Computed values

[r2SCAN+D3(BJ)-ATM] TiZr2S2Se4 in #156, neutral F interstitial, 36-atom cell, μ_i = μ_i(pure element): defect formation energy = -1.90 eV
[r2SCAN+D3(BJ)] TiBaN2 in #129, neutral H interstitial, 32-atom cell, μ_i = μ_i(pure element): defect formation energy = 0.76 eV